First-principles data

Q: What does r²SCAN give for Cs2W3O9(TeO3) (P63, #173)?
A: The n(Te 5p) per atom summed over filled states is 1.9, the occupied Te 5p band centre relative to the VBM is -3.56 eV, the n(O 2p) per atom summed over filled states is 4.9 and the occupied O 2p band centre relative to the VBM is -2.41 eV.

Task: estimate the r²SCAN result for SrAu2GaGe (P4/nmm).
Answer: n(Ge 4s) per atom summed over filled states 1.7, mean energy of the filled germanium 4s states measured from the Fermi level -8.61 eV, n(Ge 4p) per atom summed over filled states 3.3 and mean energy of the filled germanium 4p states measured from the Fermi level -3.14 eV

Task: estimate the r²SCAN result for TiRh4Ir (Cmmm, #65).
Answer: n(Ti 3d) per atom summed over filled states 2.8, mean energy of the filled titanium 3d states measured from the Fermi level -2.52 eV, n(Rh 4d) per atom summed over filled states 8.2, mean energy of the filled rhodium 4d states measured from the Fermi level -2.85 eV, n(Ir 5d) per atom summed over filled states 7.8 and mean energy of the filled iridium 5d states measured from the Fermi level -3.36 eV

Q: What does r2SCAN+rVV10 give for LiTl2U2S6 (C2/m, #12)?
A: The n(Tl 6s) per atom summed over filled states is 1.9, the mean energy of the filled thallium 6s states measured from the Fermi level is -4.82 eV, the n(Tl 6p) per atom summed over filled states is 0.9, the n(U 6d) per atom summed over filled states is 2.5, the n(U 5f) per atom summed over filled states is 2.8 and the mean energy of the filled uranium 5f states measured from the Fermi level is -1.42 eV.

Q: What does r²SCAN give for PdAl6 (Cmcm, #63)?
A: The n(Pd 4d) per atom summed over filled states is 9.3, the mean energy of the filled palladium 4d states measured from the Fermi level is -5.06 eV, the n(Al 3p) per atom summed over filled states is 2.1 and the mean energy of the filled aluminum 3p states measured from the Fermi level is -4.53 eV.

Task: estimate the r2SCAN+U result for Mn3(PO4)2 (manganese(II) phosphate) (P21/c, #14).
Answer: n(Mn 3d) per atom summed over filled states 5.2, occupied Mn 3d band centre relative to the VBM -2.36 eV, n(P 3p) per atom summed over filled states 1.0, occupied P 3p band centre relative to the VBM -6.37 eV, n(O 2p) per atom summed over filled states 5.1 and occupied O 2p band centre relative to the VBM -4.15 eV

Task: estimate the r2SCAN+rVV10 result for CsAgScTe3 (P21/m, #11).
Answer: n(Te 5s) per atom summed over filled states 1.8, mean energy of the filled tellurium 5s states measured from the Fermi level -10.48 eV, n(Te 5p) per atom summed over filled states 4.7 and mean energy of the filled tellurium 5p states measured from the Fermi level -1.78 eV

Q: What does r²SCAN give for La2Pt4AgSi3 (P-4m2, #115)?
A: The n(La 5d) per atom summed over filled states is 2.1, the mean energy of the filled lanthanum 5d states measured from the Fermi level is -2.96 eV, the n(La 4f) per atom summed over filled states is 0.2, the mean energy of the filled lanthanum 4f states measured from the Fermi level is -2.32 eV, the n(Pt 5d) per atom summed over filled states is 9.0 and the mean energy of the filled platinum 5d states measured from the Fermi level is -3.88 eV.

Task: estimate the r2SCAN+rVV10 result for C20H16Cl2O4 (P-1).
Answer: n(Cl 3p) per atom summed over filled states 5.1 and occupied Cl 3p band centre relative to the VBM -2.79 eV

Q: What does r²SCAN give for A15 vanadium-gallium?
A: The n(V 3d) per atom summed over filled states is 3.9, the mean energy of the filled vanadium 3d states measured from the Fermi level is -1.51 eV, the n(Ga 4s) per atom summed over filled states is 1.2, the mean energy of the filled gallium 4s states measured from the Fermi level is -7.27 eV, the n(Ga 4p) per atom summed over filled states is 2.8 and the mean energy of the filled gallium 4p states measured from the Fermi level is -2.85 eV.

Q: What does r²SCAN give for RbCd(CO3)F (P-6m2, #187)?
A: The n(O 2p) per atom summed over filled states is 4.8, the occupied O 2p band centre relative to the VBM is -3.03 eV, the n(F 2p) per atom summed over filled states is 5.8 and the occupied F 2p band centre relative to the VBM is -3.05 eV.

Q: What does r2SCAN+rVV10 give for CH6N6O (P21/c)?
A: The n(N 2p) per atom summed over filled states is 3.5 and the occupied N 2p band centre relative to the VBM is -5.24 eV.

Task: estimate the r²SCAN result for Ti2Ir2PdCuAl2 (P-4m2, #115).
Answer: n(Cu 3d) per atom summed over filled states 9.7, mean energy of the filled copper 3d states measured from the Fermi level -3.54 eV, n(Al 3p) per atom summed over filled states 2.5 and mean energy of the filled aluminum 3p states measured from the Fermi level -4.02 eV

Q: What does r2SCAN+U give for Ra2Cu2Cm2Ti2O11 (P4/mmm)?
A: The n(Cu 3d) per atom summed over filled states is 9.2, the occupied Cu 3d band centre relative to the VBM is -4.38 eV, the Cm 6d orbital occupancy per atom is 1.1, the centroid of the occupied Cm 6d PDOS (VBM set to zero) is -3.82 eV, the Cm 5f orbital occupancy per atom is 7.1 and the centroid of the occupied Cm 5f PDOS (VBM set to zero) is -1.79 eV.

Q: What does r2SCAN+U give for Sr4CaFe5O15 (P4/m, #83)?
A: The n(Fe 3d) per atom summed over filled states is 5.6, the mean energy of the filled iron 3d states measured from the Fermi level is -6.12 eV, the n(O 2p) per atom summed over filled states is 5.1 and the mean energy of the filled oxygen 2p states measured from the Fermi level is -2.71 eV.

Q: What does r²SCAN give for La3IrGa3Ge2 (P-62m)?
A: The n(Ga 4s) per atom summed over filled states is 1.1, the mean energy of the filled gallium 4s states measured from the Fermi level is -6.66 eV, the n(Ga 4p) per atom summed over filled states is 2.0, the mean energy of the filled gallium 4p states measured from the Fermi level is -3.24 eV, the n(Ge 4s) per atom summed over filled states is 1.3 and the mean energy of the filled germanium 4s states measured from the Fermi level is -8.37 eV.

Task: estimate the r²SCAN result for Y2RuZn (Fm-3m, #225).
Answer: n(Y 4d) per atom summed over filled states 2.3, mean energy of the filled yttrium 4d states measured from the Fermi level -1.87 eV, n(Ru 4d) per atom summed over filled states 7.6, mean energy of the filled ruthenium 4d states measured from the Fermi level -1.70 eV, n(Zn 3d) per atom summed over filled states 9.9 and mean energy of the filled zinc 3d states measured from the Fermi level -7.40 eV

Q: What does r2SCAN+rVV10 give for AgAu2GaTe4 (I-42m, #121)?
A: The n(Ga 4p) per atom summed over filled states is 1.9, the n(Te 5s) per atom summed over filled states is 1.8, the mean energy of the filled tellurium 5s states measured from the Fermi level is -11.54 eV, the n(Te 5p) per atom summed over filled states is 4.4 and the mean energy of the filled tellurium 5p states measured from the Fermi level is -3.00 eV.

Q: What does r2SCAN+rVV10 give for RuV2Te6 (C2/c, #15)?
A: The n(Te 5p) per atom summed over filled states is 4.2 and the mean energy of the filled tellurium 5p states measured from the Fermi level is -3.11 eV.

Q: What does r²SCAN give for CeFeSiN (P4/nmm, #129)?
A: The n(Si 3p) per atom summed over filled states is 2.6, the mean energy of the filled silicon 3p states measured from the Fermi level is -3.83 eV, the n(N 2p) per atom summed over filled states is 4.0 and the mean energy of the filled nitrogen 2p states measured from the Fermi level is -4.20 eV.

Task: estimate the r²SCAN result for TbMg2 Laves phase.
Answer: n(Tb 5d) per atom summed over filled states 2.5 and mean energy of the filled terbium 5d states measured from the Fermi level -1.16 eV

Task: estimate the r²SCAN result for LaY5Cu4 (P4/mmm).
Answer: n(Cu 3d) per atom summed over filled states 9.7 and mean energy of the filled copper 3d states measured from the Fermi level -3.16 eV

Task: estimate the r²SCAN result for Fr2Sn(NH2)6 (P-3, #147).
Answer: n(Sn 5s) per atom summed over filled states 0.9, occupied Sn 5s band centre relative to the VBM -7.22 eV, n(Sn 5p) per atom summed over filled states 1.3, occupied Sn 5p band centre relative to the VBM -3.47 eV, n(N 2p) per atom summed over filled states 4.4 and occupied N 2p band centre relative to the VBM -3.04 eV

Q: What does r²SCAN give for Ca3P4O13 (C2/c, #15)?
A: The n(P 3p) per atom summed over filled states is 1.1, the occupied P 3p band centre relative to the VBM is -5.57 eV, the n(O 2p) per atom summed over filled states is 5.1 and the occupied O 2p band centre relative to the VBM is -2.86 eV.

Q: What does r²SCAN give for LaRh2In5 (Immm, #71)?
A: The n(La 5d) per atom summed over filled states is 1.9, the mean energy of the filled lanthanum 5d states measured from the Fermi level is -2.04 eV, the n(La 4f) per atom summed over filled states is 0.2, the mean energy of the filled lanthanum 4f states measured from the Fermi level is -1.24 eV, the n(Rh 4d) per atom summed over filled states is 8.5 and the mean energy of the filled rhodium 4d states measured from the Fermi level is -2.24 eV.

Task: estimate the r²SCAN result for TiPtP (Pnma).
Answer: n(Ti 3d) per atom summed over filled states 3.0, mean energy of the filled titanium 3d states measured from the Fermi level -2.44 eV, n(Pt 5d) per atom summed over filled states 8.8, mean energy of the filled platinum 5d states measured from the Fermi level -5.00 eV, n(P 3p) per atom summed over filled states 3.8 and mean energy of the filled phosphorus 3p states measured from the Fermi level -5.74 eV

Task: estimate the r²SCAN result for LaIrAl5 (P4/mmm).
Answer: n(La 5d) per atom summed over filled states 2.9, mean energy of the filled lanthanum 5d states measured from the Fermi level -2.51 eV, n(La 4f) per atom summed over filled states 0.2, mean energy of the filled lanthanum 4f states measured from the Fermi level -1.59 eV, n(Ir 5d) per atom summed over filled states 8.2 and mean energy of the filled iridium 5d states measured from the Fermi level -3.54 eV

Q: What does r2SCAN+rVV10 give for CH4O2N2 (P212121)?
A: The n(C 2p) per atom summed over filled states is 1.5, the occupied C 2p band centre relative to the VBM is -5.42 eV, the n(H 1s) per atom summed over filled states is 0.5, the occupied H 1s band centre relative to the VBM is -7.27 eV, the n(O 2p) per atom summed over filled states is 4.8 and the occupied O 2p band centre relative to the VBM is -2.50 eV.

Q: What does r²SCAN give for MgMn3C (P4mm)?
A: The n(Mn 3d) per atom summed over filled states is 5.6, the mean energy of the filled manganese 3d states measured from the Fermi level is -2.69 eV, the n(C 2p) per atom summed over filled states is 3.7 and the mean energy of the filled carbon 2p states measured from the Fermi level is -4.32 eV.

Task: estimate the r²SCAN result for NiPd12Bi3 (P4/mmm).
Answer: n(Ni 3d) per atom summed over filled states 8.6, mean energy of the filled nickel 3d states measured from the Fermi level -2.23 eV, n(Pd 4d) per atom summed over filled states 9.4, mean energy of the filled palladium 4d states measured from the Fermi level -2.73 eV, n(Bi 6s) per atom summed over filled states 1.7 and mean energy of the filled bismuth 6s states measured from the Fermi level -11.36 eV

Q: What does r2SCAN+rVV10 give for EuGa2Te4 (Cccm, #66)?
A: The n(Te 5s) per atom summed over filled states is 1.7, the mean energy of the filled tellurium 5s states measured from the Fermi level is -11.56 eV, the n(Te 5p) per atom summed over filled states is 4.3 and the mean energy of the filled tellurium 5p states measured from the Fermi level is -3.03 eV.

Q: What does r2SCAN+rVV10 give for Ba4BiP (P4/mmm, #123)?
A: The n(P 3p) per atom summed over filled states is 4.9 and the mean energy of the filled phosphorus 3p states measured from the Fermi level is -2.48 eV.